First-principles data

hydroxylated α-cristobalite SiO<sub>2</sub>(101) (single silanols, 4.9 OH/nm²), C atom (in C12H29HfO4; bonded to H, O and 2 C; C-O 1.43 Å, C-C 1.52 Å; one of 3 alike) of reacted Hf(OiPr)4 (turned into C12H29HfO4 (with H from the slab, on O)), coverage 0.61 per nm²; HSE06 ΔSCF on r²SCAN+rVV10 geometries (remark: its lab check passed, but had no case like this; other products may be lower); core-level C 1s binding energy (from the vacuum level of the adsorbate-free surface, calibrated to one measured line) 291.45 eV
slab model of the orthorhombic Pca21 ZrO<sub>2</sub> (001) surface (free-standing, 3 cation layers), polar axis c, 1×2 cell, with 1 × (O²⁻ added on the positive face and O²⁻ taken off on the negative face) per 53 Å² cell; r²SCAN+rVV10 (remark: not checked against measurements; it may have no barrier to the lower form; only metastable; the k-mesh can miss a band edge); ionisation energy (polarization's positive face) 7.79 eV; ionisation energy (polarization's negative face) 7.10 eV; electron affinity (polarization's positive face) 4.43 eV; electron affinity (polarization's negative face) 3.74 eV; computed band gap (counting any surface states) 3.36 eV
As1 Cu1 Hf1 Si1 (space group P4/nmm), r2SCAN structure; r²SCAN with spin–orbit coupling; product ρλ of resistivity and mean free path (constant mean free path, along a) 23.4 ×10⁻¹⁶ Ω m²; product ρλ of resistivity and mean free path (constant mean free path, along c) 73.9 ×10⁻¹⁶ Ω m²; product ρλ of resistivity and mean free path (constant mean free path, from the conductivity's mean over directions) 30.3 ×10⁻¹⁶ Ω m²
Ge on In's site with added H near the interface of amorphous HfO2 on amorphous In3GaZn2O8, 3.3 Å into the amorphous In3GaZn2O8 from interface 1; DFT-HSE06 (remark: one site in one model; this method missed its lab check); isotropic Ge-73 hyperfine coupling of the atom with the most spin (charge state +1) -621.1 MHz
gas-phase complex formed between WOCl<sub>4</sub> and N<sub>2</sub>H<sub>4</sub> prior to the addition step that gives W(NH<sub>2</sub>NH)(OH)Cl<sub>4</sub>, singlet; r²SCAN-D4//ωB97X-D3(BJ) (remark: not checked against measurements); enthalpy at 298 K relative to the separated reactants -84.2 kJ/mol
formation of [Zr(NH<sub>3</sub>)(OH)<sub>2</sub>(H<sub>2</sub>O)<sub>5</sub>]²⁺ from [Zr(OH)<sub>2</sub>(H<sub>2</sub>O)<sub>6</sub>]²⁺ and NH<sub>3</sub> in aqueous solution with release of H<sub>2</sub>O; ωB97M-V/C-PCM//B3LYP-D4 with no outer waters (remark: not checked against measurements, and ωB97M-V/SMD's mean absolute error on binding constants is 8.1 log units); log10 of the equilibrium constant at 25 °C 3.0
Ga<sub>2</sub>O<sub>3</sub> in the amorphous phase, Ga atom (neighbours O at 1.80, 1.87, 1.89 and 1.90 Å; nearest metal Ga at 2.94 Å; 2.37 Å from the defect) at interstitial H (charge +1; as a hydroxyl; nearest metals Ga at 2.4 Å, Ga at 2.6 Å, Ga at 2.6 Å, Ga at 3.1 Å and Ga at 3.4 Å); r²SCAN ΔSCF (remark: not checked against measurements; a learned potential made the glass; includes a lasting rearrangement of the glass; without the cell's charged background, about 0.2 eV higher per unit of positive charge); core-level Ga 2p binding-energy shift (relative to its element's mean in the defect-free film) 0.42 eV
Ru(0001), with a full layer of H in fcc hollows, C atom (in C2H3; bonded to H and C, and to 3 Ru of the surface) of reacted C2H2 (turned into C2H3 (with H from the slab, on Ru)), coverage 0.99 per nm²; r²SCAN+rVV10 (remark: other products may be lower); bond length C-H 1.14 Å; bond length C-C 1.40 Å; shortest bond length C-Ru (to the surface) 2.01 Å; longest bond length C-Ru (to the surface) 2.30 Å; height above the adsorbate-free surface's top heavy atom 1.6 Å
OAc-loss channel giving rearranged [Ga(OAc)<sub>2</sub>]⁻ in gas-phase DEA to Ga(OAc)<sub>3</sub>; B2GP-PLYP-D3(BJ)//ωB97X-D3(BJ) (remark: not checked against measurements); thermochemical threshold energy at 0 K 2.33 eV
dimerized Si(100)-(2×1) surface saturated with one H atom per dimer atom, SiH3(NSi2H6) adsorbed, 1.18 nm² cell; r²SCAN+rVV10; change in the cell's dipole moment on adsorption (positive if its positive end points outward) 0.00 e Å; zero-point correction to the adsorption energy 0.03 eV; harmonic entropy of adsorption (250 °C, 1 bar) -169 J/(mol K)
abstraction reaction GeCl<sub>4</sub> + SiCl<sub>3</sub> → GeCl<sub>3</sub> + SiCl<sub>4</sub> in the gas phase; transition-state theory with Eckart tunneling on ωB97M-V//ωB97X-D3(BJ); log10 of the reaction probability per collision (100 °C, high-pressure limit) -8.2; log10 of the reaction probability per collision (200 °C, high-pressure limit) -7.4; log10 of the reaction probability per collision (300 °C, high-pressure limit) -7.0; log10 of the reaction probability per collision (400 °C, high-pressure limit) -6.7
clean NiSi(010) (Pnma setting, b the shortest axis), C atom (in CO; bonded to O, and to Ni of the surface) of reacted Cr(CO)6 (split into C5CrO5 (on Ni and Si) and CO (on Ni)), coverage 0.89 per nm²; r²SCAN ΔSCF on r²SCAN+rVV10 geometries (remark: its lab check passed, but had no case like this; the thin slab distorts; the surface is metastable, as it has a lower form; other products may be lower); core-level C 1s binding energy (from the Fermi level, calibrated to one measured line) 286.14 eV
a-InGaZnO<sub>4</sub> at a low density of 4.75 g/cm³, O atom (neighbours Zn at 1.96 Å (which has 4 O), Zn at 2.01 Å (4 O), Zn at 2.09 Å (4 O), In at 2.15 Å (3 O); 3.47 Å from the defect) at an O vacancy holding one H (charge 0; as H on metal; the missing O was bonded to 1 In, 1 Ga and 1 Zn; nearest metals In at 1.8 Å, Zn at 2.0 Å, Ga at 2.3 Å, In at 3.7 Å and Zn at 4.1 Å); LAK on r²SCAN geometries (remark: a learned potential made the glass; this form is never the stable one in HSE06); net s spin on the atom (in its PAW sphere) 0.010 electrons; net p spin on the atom (in its PAW sphere) 0.092 electrons
chlorine at a Σ5 (001) twist boundary in body-centered cubic molybdenum, 1.01 solute atoms per nm²; DFT-r2SCAN (remark: this method missed its lab check); segregation energy from its most stable site in bulk Mo (negative if bound) (most stable site) -2.18 eV
Si(NH<sub>2</sub>)⁻ formation by gas-phase elimination of atomic F from SiF(NH<sub>2</sub>)⁻; ωB97M-V//ωB97X-D3(BJ) (remark: not checked against measurements; a ground state's spin is unsure; the ion is at best metastable); dissociation energy at 0 K 6.06 eV
amorphous In-Ga-Zn-O (In:Ga:Zn = 10:1:1), O atom (neighbours In at 2.04 Å (which has 5 O), In at 2.08 Å (6 O), In at 2.09 Å (5 O)), defect-free, quenched sample 4; DFT-r2SCAN (remark: not checked against measurements; a learned potential made the glass); initial-state O 1s binding-energy shift (relative to its element's mean in the defect-free film) -0.35 eV